When the gas-phase dissociative ionization e⁻ + ReI3 → ReI2 + I⁺ + 2 e⁻ is calculated with r2SCAN-D4//ωB97X-D3(BJ) (remark: not checked against measurements; includes a large, rough spin-orbit shift), the thermochemical threshold energy at 0 K is 12.70 eV.